Calculated properties

rev-vdW-DF2 predicts that the surface reaction NH3(ads) + F(ads) → NH2(ads) + HF(ads) on Mo/N-terminated β-Mo2N(001) has a length of the breaking N-H bond in the transition state of 2.29 angstrom, a hydrogen-fluorine distance in the activated complex (bond being formed) of 0.96 angstrom, a magnitude of the TS imaginary frequency with the slab atoms held fixed of 232 cm^-1, a q_Bader(ads) at the TS of -0.54 e and a zero-point energy contribution to the forward activation barrier of -0.08 eV.